[rev-vdW-DF2] (2×1)-reconstructed Si(100) surface with each dimer atom capped by a single H, band of the rock of CH2 bonded to C and N (mixed with the rock of CH3 bonded to C; 3 modes per cell) at the reacting site after the step Si-H* + Hf(NEtMe)4 → Si-Hf(NEtMe)3* + HNEtMe, 1.2 nm² cell (remark: the product may have lower forms): intensity-weighted ⟨ν̃_harm⟩ = 772 1/cm
[r2SCAN+rVV10] hydroxylated monoclinic HfO2(-111), with 2.3 terminal OH and 2.3 bridging OH per nm², band of the bend of OH bonded to two Hf (the lower in wavenumber of 2 such; one mode per cell) at the reacting site before the step O-H* + ZnEt2 → O-ZnEt* + C2H6, 1.3 nm² cell (remark: such values missed their lab check in r2SCAN+rVV10): harmonic frequency ω = 944 1/cm, harmonic frequency of the deuterated isotopologue (D replacing H) = 691 1/cm
[RPBE at r2SCAN's lattice] α-quartz silicon(IV) oxide [P3_221], pair made of a Li interstitial defect and substitutional C on the Si site, charge 0, C1 symmetry, local vibrational mode: the 2nd highest of 3, mainly a stretch of O-C, in a phonon gap (remark: its lab check passed, but had no case like this): harmonic frequency ω = 958 1/cm
[rev-vdW-DF2] β-Si3N4(0001) with 6.0 NH2/nm² and 6.0 NH/nm², band of the symmetric N-H stretch of weakly hydrogen-bonded NH2 bonded to Hf and Si (one mode per cell) at the reacting site after the step N-H* + Hf(OMe)4 → N-Hf(OMe)3* + MeOH, 1.5 nm² cell (remark: such values missed their lab check in r2SCAN+rVV10; the product may have lower forms): harmonic frequency ω = 3373 1/cm
[r²SCAN] alpha-aluminum(III) oxide [R-3c], pair made of substitutional C on the Al site and substitutional C on the Al site, charge +2, Ci symmetry, local vibrational mode: the 4th highest of 6, shared by the defect's C and C (remark: its lab check passed, but had no case like this): harmonic frequency ω = 1327 1/cm, harmonic wavenumber for ¹²C → ¹³C isotopic substitution at both C sites of the defect = 1288 1/cm
[HSE06 at r2SCAN's lattice] 4H-carborundum [P6_3mc], pair made of antisite C on the Si sublattice and antisite C on the Si sublattice, 4H polytype, charge +2, C1 symmetry, local vibrational mode: the 3rd highest of 4 found about its light atoms (remark: the structure may be metastable in r2SCAN; the structure changed as it relaxed; further local modes may be missing; may lie within the host's longitudinal optical band): harmonic frequency ω = 1039 1/cm
[PBEsol] clean (0001) surface of ruthenium, band of the symmetric Ru-O stretch of O bonded to three Ru (one mode per cell) at the reacting site after the step MoO2Cl2 → MoOCl2* + O*, 1.0 nm² cell (remark: such values missed their lab check in r2SCAN+rVV10; the product may have lower forms): harmonic frequency ω = 525 1/cm
[PBEsol] hydroxylated hexagonal La2O3(0001), with 10.0 OH per nm², band of the O-H stretch of OH bonded to two La (mixed with the O-H stretch of OH bonded to three La; one mode per cell), 1.2 nm² cell (remark: such values missed their lab check in r2SCAN+rVV10; one of several forms of this termination): harmonic frequency ω = 3680 1/cm